Simulation summary

With r²SCAN, we obtain for a Ga atom (bonded to 4 O; 2.42 Å from the defect) at interstitial H (charge -1; as a hydroxyl; nearest metals Ga at 2.3 Å, Ga at 2.4 Å, Ga at 2.6 Å, Zn at 2.7 Å and Ga at 3.1 Å) in a-Ga-Zn-O (cation ratio Ga:Zn = 5:1) (remark: not checked against measurements; a learned potential made the glass; metals trap two of the electrons; without the cell's charged background, about 0.2 eV higher per unit of positive charge; with the core hole its sign may differ) a Ga 1s binding energy shift in the initial-state approximation, relative to the Ga mean in the pristine film of 0.01 eV and an initial-state ΔBE(Ga 1s) vs. the same atom without the defect of -0.22 eV.
Calculations on a Ga atom (bonded to 4 O; 3.26 Å from the defect) at an O vacancy holding one H (charge -1; as H on metal; the missing O was bonded to 3 In and 1 Zn; nearest metals In at 1.8 Å, In at 2.2 Å, Zn at 2.2 Å, In at 2.3 Å and Zn at 3.7 Å) in amorphous multicomponent oxide with In, Ga and Zn cations in a mole ratio of 2:1:2 with r²SCAN (remark: not checked against measurements; a learned potential made the glass; it may ionize in a larger cell; metals trap two of the electrons, and in HSE06 such forms are almost never as stable as charge +1; without the cell's charged background, about 0.2 eV higher per unit of positive charge; with the core hole its sign may differ) yield a Ga 1s binding energy shift in the initial-state approximation, relative to the Ga mean in the pristine film of -0.11 eV and an initial-state ΔBE(Ga 1s) vs. the same atom without the defect of -0.19 eV.
Calculations on a Ga atom (bonded to 4 O; 3.98 Å from the defect) at interstitial H (charge -1; as H on metal; nearest metals Ga at 1.6 Å, Ga at 2.0 Å, Ga at 3.1 Å, Ga at 3.6 Å and Ga at 3.6 Å) in amorphous Ga2O3 (a-Ga2O3) with r²SCAN (remark: not checked against measurements; a learned potential made the glass; usually not the lowest form at this charge; without the cell's charged background, about 0.2 eV higher per unit of positive charge; with the core hole its sign may differ) yield a Ga 1s binding energy shift in the initial-state approximation, relative to the Ga mean in the pristine film of -0.22 eV and an initial-state ΔBE(Ga 1s) vs. the same atom without the defect of 0.05 eV.
Calculations on a Ga atom (bonded to 4 O; 3.05 Å from the defect) at interstitial H (charge -1; as H on metal; nearest metals In at 1.9 Å, In at 2.3 Å, Ga at 3.0 Å, Ga at 3.1 Å and In at 3.2 Å) in a-In-Ga-O (cation ratio In:Ga = 2:1) with r²SCAN (remark: not checked against measurements; a learned potential made the glass; usually not the lowest form at this charge; without the cell's charged background, about 0.2 eV higher per unit of positive charge; with the core hole its sign may differ) yield a Ga 1s binding energy shift in the initial-state approximation, relative to the Ga mean in the pristine film of 0.14 eV and an initial-state ΔBE(Ga 1s) vs. the same atom without the defect of -0.10 eV.
Calculations on a Ga atom (bonded to 4 O; 3.47 Å from the defect) at interstitial H (charge +1; as a hydroxyl; nearest metals Ga at 2.5 Å, Ga at 2.6 Å, In at 2.8 Å, Ga at 2.8 Å and In at 2.9 Å) in a-In-Ga-O (cation ratio In:Ga = 1:5) with r²SCAN (remark: not checked against measurements; a learned potential made the glass; without the cell's charged background, about 0.2 eV higher per unit of positive charge; with the core hole its sign may differ) yield a Ga 1s binding energy shift in the initial-state approximation, relative to the Ga mean in the pristine film of -0.15 eV and an initial-state ΔBE(Ga 1s) vs. the same atom without the defect of 0.07 eV.
With r²SCAN, we obtain for a Ga atom (bonded to 4 O; 3.17 Å from the defect) at an O vacancy (charge +2; the missing O was bonded to 3 Ga; nearest metals Ga at 2.0 Å, Ga at 2.2 Å, Ga at 2.3 Å, Ga at 3.2 Å and In at 3.5 Å) in a-In-Ga-O (cation ratio In:Ga = 1:1) (remark: not checked against measurements; a learned potential made the glass; without the cell's charged background, about 0.2 eV higher per unit of positive charge; with the core hole its sign may differ) a Ga 1s binding energy shift in the initial-state approximation, relative to the Ga mean in the pristine film of 0.60 eV and an initial-state ΔBE(Ga 1s) vs. the same atom without the defect of 0.13 eV.
With r²SCAN, we obtain for a Ga atom (neighbours O at 1.87, 1.89, 1.91 and 2.17 Å; H at 1.69 Å; nearest metal Zn at 2.93 Å; 1.69 Å from the defect) at an O vacancy with one H 2.4 Å away (charge -1; as H on metal; the missing O was bonded to 1 In, 1 Ga and 2 Zn; the metals nearest to the vacant site are Zn at 1.5 Å, Zn at 1.6 Å, In at 2.0 Å, Ga at 3.0 Å and Ga at 3.6 Å) in amorphous multicomponent oxide with In, Ga and Zn cations in a mole ratio of 1:1:2 (remark: not checked against measurements; a learned potential made the glass; it may ionize in a larger cell; metals trap two of the electrons, and in HSE06 such forms are almost never as stable as charge +1; includes a lasting rearrangement of the glass; without the cell's charged background, about 0.2 eV higher per unit of positive charge; with the core hole its sign may differ) a Ga 1s binding energy shift in the initial-state approximation, relative to the Ga mean in the pristine film of -0.01 eV and an initial-state ΔBE(Ga 1s) vs. the same atom without the defect of 0.09 eV.
With r²SCAN, we obtain for a Ga atom (with a share of the trapped electrons; neighbours O at 1.94, 1.94 and 2.02 Å; nearest metal Zn at 2.43 Å; 1.6 Å from the defect) at an O vacancy holding one H (charge -1; as H on metal; the missing O was bonded to 1 Ga and 2 Zn; nearest metals Zn at 1.5 Å, Ga at 1.6 Å, Zn at 1.9 Å, Ga at 3.2 Å and Zn at 3.2 Å) in a-Ga-Zn-O (cation ratio Ga:Zn = 1:2) (remark: not checked against measurements; a learned potential made the glass; metals trap two of the electrons, and in HSE06 such forms are almost never as stable as charge +1; without the cell's charged background, about 0.2 eV higher per unit of positive charge; with the core hole its sign may differ) a Ga 1s binding energy shift in the initial-state approximation, relative to the Ga mean in the pristine film of -0.16 eV and an initial-state ΔBE(Ga 1s) vs. the same atom without the defect of -0.07 eV.
Calculations on a Ga atom (bonded to 5 O; to 6 O without the defect; 2.52 Å from the defect) at an O vacancy holding two H (charge 0; as two H on metals; the missing O was bonded to 1 In and 2 Ga; nearest metals Ga at 2.0 Å, In at 2.1 Å, Ga at 2.5 Å, In at 3.0 Å and Ga at 3.4 Å) in amorphous multicomponent oxide with In, Ga and Zn cations in a mole ratio of 2:3:1 with r²SCAN (remark: not checked against measurements; a learned potential made the glass; with the core hole its sign may differ) yield a Ga 1s binding energy shift in the initial-state approximation, relative to the Ga mean in the pristine film of 0.03 eV and an initial-state ΔBE(Ga 1s) vs. the same atom without the defect of 0.17 eV.
Calculations on a Ga atom (neighbours O at 1.90, 1.98, 2.04 and 2.04 Å; H at 1.57 Å; nearest metal Ga at 3.12 Å; 1.57 Å from the defect) at an O vacancy holding two H (charge 0; as two H on metals; the missing O was bonded to 1 In and 2 Ga; nearest metals Ga at 2.0 Å, Ga at 2.2 Å, In at 2.3 Å, Ga at 2.8 Å and Ga at 3.5 Å) in a-In-Ga-O (cation ratio In:Ga = 1:2) with r²SCAN (remark: not checked against measurements; a learned potential made the glass; with the core hole its sign may differ) yield a Ga 1s binding energy shift in the initial-state approximation, relative to the Ga mean in the pristine film of -0.49 eV and an initial-state ΔBE(Ga 1s) vs. the same atom without the defect of -0.35 eV.
Calculations on a Ga atom (neighbours O at 1.85, 1.87, 1.88, 2.08 and 2.14 Å; nearest metal In at 2.99 Å) in amorphous multicomponent oxide with In, Ga and Zn cations in a mole ratio of 1:2:1 (pristine structure from quench run 7) with r²SCAN (remark: not checked against measurements; a learned potential made the glass) yield a Ga 1s binding energy shift in the initial-state approximation, relative to the Ga mean in the pristine film of 0.10 eV.
Calculations on a Ga atom (bonded to 5 O; 2.45 Å from the defect) at interstitial H (charge -1; as a hydroxyl; nearest metals Ga at 2.3 Å, Ga at 2.5 Å, Ga at 2.5 Å, Ga at 2.9 Å and In at 3.3 Å) in amorphous multicomponent oxide with In, Ga and Zn cations in a mole ratio of 1:4:1 with r²SCAN (remark: not checked against measurements; a learned potential made the glass; metals trap two of the electrons, and in HSE06 such forms are almost never as stable as charge +1; includes a lasting rearrangement of the glass; without the cell's charged background, about 0.2 eV higher per unit of positive charge; with the core hole its sign may differ) yield a Ga 1s binding energy shift in the initial-state approximation, relative to the Ga mean in the pristine film of 0.22 eV and an initial-state ΔBE(Ga 1s) vs. the same atom without the defect of 0.35 eV.
With r²SCAN, we obtain for a Ga atom (bonded to 4 O; 2.99 Å from the defect) at interstitial H (charge -1; as H on metal; nearest metals Zn at 1.7 Å, In at 2.0 Å, Ga at 3.0 Å, In at 3.3 Å and Zn at 3.4 Å) in amorphous multicomponent oxide with In, Ga and Zn cations in a mole ratio of 3:2:1 (remark: not checked against measurements; a learned potential made the glass; usually not the lowest form at this charge; includes a lasting rearrangement of the glass; without the cell's charged background, about 0.2 eV higher per unit of positive charge; with the core hole its sign may differ) a Ga 1s binding energy shift in the initial-state approximation, relative to the Ga mean in the pristine film of 0.33 eV and an initial-state ΔBE(Ga 1s) vs. the same atom without the defect of -0.01 eV.
With r²SCAN, we obtain for a Ga atom (bonded to 4 O; 2.44 Å from the defect) at interstitial H (charge +1; as a hydroxyl; nearest metals Zn at 2.3 Å, Ga at 2.4 Å, Zn at 2.5 Å, Ga at 2.6 Å and Zn at 3.1 Å) in amorphous multicomponent oxide with In, Ga and Zn cations in a mole ratio of 1:1:4 (remark: not checked against measurements; a learned potential made the glass; includes a lasting rearrangement of the glass; without the cell's charged background, about 0.2 eV higher per unit of positive charge; with the core hole its sign may differ) a Ga 1s binding energy shift in the initial-state approximation, relative to the Ga mean in the pristine film of 0.37 eV and an initial-state ΔBE(Ga 1s) vs. the same atom without the defect of 0.19 eV.
With r²SCAN, we obtain for a Ga atom (bonded to 4 O; to 5 O without the defect; 2.09 Å from the defect) at an O vacancy (charge +2; the missing O was bonded to 1 In and 2 Ga; nearest metals Ga at 2.1 Å, Ga at 2.2 Å, In at 2.8 Å, In at 3.4 Å and In at 3.5 Å) in amorphous multicomponent oxide with In, Ga and Zn cations in a mole ratio of 3:1:1 (remark: not checked against measurements; a learned potential made the glass; without the cell's charged background, about 0.2 eV higher per unit of positive charge; with the core hole its sign may differ) a Ga 1s binding energy shift in the initial-state approximation, relative to the Ga mean in the pristine film of 0.06 eV and an initial-state ΔBE(Ga 1s) vs. the same atom without the defect of 0.33 eV.